Computed values

## interstitial C near the interface of SiO2 on the polar faces of 4H-SiC (model 3), 4.9 Å into the amorphous SiO2 from interface 1, the Si face, (0001), of 4H-SiC against SiO2, bonded to 1 O + 1 Si at charge +2, bonded to 1 O + 2 Si at charge -1
HISS results
remark: one site in one model; includes a wider rearrangement of the stack; the same calculation in HSE06 missed its lab check
effective correlation energy U (charge 0): 2.35 eV

## H interstitial near the amorphous La₂O₃/amorphous SiO₂ interface, on the a-SiO₂ side, 3.5 Å from interface 2, bonds: 1 O at charge +1, 1 Si at charge -1
r2SCAN results
remark: one site in one model; includes a wider rearrangement of the stack; its depth differs with its charge; the same calculation in HSE06 missed its lab check
effective correlation energy U (charge 0): -2.86 eV

## O interstitial near the amorphous HfO₂/amorphous SiO₂ interface, 5.0 Å from interface 1 on the a-SiO₂ side, q = 0: 1 O + 1 Si neighbours, q = -2: 2 Si neighbours
HSE06 results
remark: one site in one model; this method missed its lab check
effective correlation energy U (charge -1): -0.03 eV

## O interstitial near the amorphous HfO₂/amorphous In₂O₃ interface, inside the amorphous HfO₂ film, 3.4 Å off interface 2, 0 state bonded to 3 hafnium and 1 oxygen, -2 state bonded to 3 hafnium
TASK results
remark: one site in one model; its depth differs with its charge; the same calculation in HSE06 missed its lab check
effective correlation energy U (charge -1): -0.59 eV

## interstitial H near the interface of pseudomorphic Al0.5Ga0.5N on GaN(0001), 2.4 Å into the Al0.5Ga0.5N from interface 1, the Ga face, (0001), of GaN against Al0.5Ga0.5N, bonded to 1 N at charge +1, bonded to 1 Al + 2 Ga at charge -1
HSE06 results
remark: one site in one model; this method missed its lab check
effective correlation energy U (charge 0): -1.70 eV

## tungsten on the hafnium site near the a-HfO₂/1L-WSe₂ interface, 2.7 Å from interface 1 in a-HfO₂, coordinated by 7 O
r2SCAN+rVV10 results
remark: one site in one model; includes a wider rearrangement of the stack; not converged with the cell's size; the same calculation in HSE06 missed its lab check
effective correlation energy U (charge 0): 0.62 eV

## V_O near the SiO₂/Si₀.₇₅Ge₀.₂₅(110) interface, Si₀.₇₅Ge₀.₂₅ strained to Si, 2.4 Å from interface 1 in a-SiO₂, coordinated by 2 Si
HSE06 results
remark: one site in one model; not converged with the cell's size; this method missed its lab check
effective correlation energy U (charge +1): -2.76 eV

## H interstitial near the amorphous Y₂O₃/amorphous SiO₂ interface, on the a-Y₂O₃ side, 3.7 Å from interface 1, bonds: 1 O at charge +1, 3 Y at charge -1
TASK results
remark: one site in one model; includes a wider rearrangement of the stack; the H stays a proton, with its electrons on the stack's own atoms; its depth differs with its charge; the same calculation in HSE06 missed its lab check
effective correlation energy U (charge 0): -3.20 eV